Formula  Space group  Case  Method  Remark  Result
hafnium tin sulfide HfSnS4  I41/a, no. 88  -  DFT-PBE  -  volume 21.3 A^3/atom
Zr2SSe2Te  -  two-dimensional (2D) nanosheet, under an in-plane biaxial strain of +1%  DFT-r2SCAN  doubtful  ionization energy 5.19 eV